{"formula": "Ta4N5", "sg": "I4/m", "case": "O migration by the interstitial mechanism, in the fastest direction, along [001]", "xc": "PBEsol + harmonic transition-state theory on rescaled r²SCAN geometries and vibrations", "remark": "not checked against measurements; most of the impurity would be trapped at vacancies, so a measured diffusivity would be lower", "log10 of the diffusivity in m²/s (100 °C)": -30.8, "log10 of the diffusivity in m²/s (400 °C)": -19.9, "log10 of the diffusivity in m²/s (800 °C)": -14.8, "activation energy of diffusion (Arrhenius slope at 400 °C) [eV]": 1.82, "log10 of the diffusion prefactor D0 in m²/s (400 °C)": -6.2}
{"formula": "NbAl3", "sg": "I4/mmm", "case": "B migration by the interstitial mechanism, in the slowest direction, nearly isotropic", "xc": "PBEsol + harmonic transition-state theory on rescaled r²SCAN geometries and vibrations", "remark": "not checked against measurements", "log10 of the diffusivity in m²/s (100 °C)": -36.7, "log10 of the diffusivity in m²/s (400 °C)": -22.5, "log10 of the diffusivity in m²/s (800 °C)": -16.0, "activation energy of diffusion (Arrhenius slope at 400 °C) [eV]": 2.36, "log10 of the diffusion prefactor D0 in m²/s (400 °C)": -4.9}
{"formula": "Ru₂Al₃", "sg": "I4/mmm, tetragonal", "case": "Arᵢ migration, along [001], the slowest diffusion direction", "xc": "r²SCAN + harmonic transition-state theory", "remark": "not checked against measurements; the small cell strains the interstitial, raising its energy; the small cell strains the saddle, raising its energy; a lower path may have been missed; most of the impurity would be trapped at vacancies, so a measured diffusivity would be lower", "log10 of the diffusivity in m²/s (100 °C)": -32.3, "log10 of the diffusivity in m²/s (400 °C)": -20.5, "log10 of the diffusivity in m²/s (800 °C)": -15.1, "activation energy of diffusion (Arrhenius slope at 400 °C) [eV]": 1.94, "log10 of the diffusion prefactor D0 in m²/s (400 °C)": -6.0}
{"formula": "one additional N atom incorporated in an amorphous Al₆₀Ti₄₀ matrix", "case": "without quantum tunnelling, averaged across cells", "xc": "RPBE + harmonic transition-state theory on rescaled r²SCAN geometries and vibrations", "remark": "not checked against measurements; for H in metallic glasses such barriers are mostly above the measured ones; a learned potential made the glass; may be off by several orders of magnitude", "log10 of the diffusivity in m²/s (25 °C)": -37.2, "log10 of the diffusivity in m²/s (100 °C)": -31.1, "log10 of the diffusivity in m²/s (400 °C)": -20.2}
{"formula": "one additional Br atom incorporated in an amorphous TiSi matrix", "case": "without quantum tunnelling, averaged across cells", "xc": "r²SCAN + harmonic transition-state theory", "remark": "not checked against measurements; a site's energy may be too low, if the glass itself settled; a most stable site has a host atom moved to another place, and a lower one may have been missed; a saddle's energy may be too low, if the glass itself settled; an unconverged hop may be higher; the chain of hops may not join up in DFT; mostly host atoms move at a saddle, so the prefactor is poor; for H in metallic glasses such barriers are mostly above the measured ones; a learned potential made the glass; may be off by several orders of magnitude", "log10 of the diffusivity in m²/s (25 °C)": -58.9, "log10 of the diffusivity in m²/s (100 °C)": -48.5, "log10 of the diffusivity in m²/s (400 °C)": -30.0}
{"formula": "RhSi", "sg": "Pnma, orthorhombic", "case": "Heᵢ migration, He displaces a lattice Si atom and takes its site en route, slowest direction [100]", "xc": "PBEsol + harmonic transition-state theory on rescaled r²SCAN geometries and vibrations", "remark": "not checked against measurements", "log10 of the diffusivity in m²/s (100 °C)": -24.4, "log10 of the diffusivity in m²/s (400 °C)": -15.9, "log10 of the diffusivity in m²/s (800 °C)": -12.0, "activation energy of diffusion (Arrhenius slope at 400 °C) [eV]": 1.40, "log10 of the diffusion prefactor D0 in m²/s (400 °C)": -5.5}